Simulation summary

[rev-vdW-DF2] MoOI3 adsorbed on Mo(110) precovered with 14.3 Si per nm², 1.12 nm² cell (remark: this method missed its lab check on clean surfaces; an adsorbed state may be short-lived): E_ads − E_ads(clean surface), positive if weaker = 3.81 eV
[RPBE//rev-vdW-DF2] chd adsorbed on Ru(0001) precovered with 1.9 C6H6 per nm², 1.59 nm² cell, chd: 1,3-cyclohexadiene (remark: the same calculation in rev-vdW-DF2 missed its lab check on clean surfaces; the clean surface's cell may differ in width): E_ads − E_ads(clean surface), positive if weaker = 1.23 eV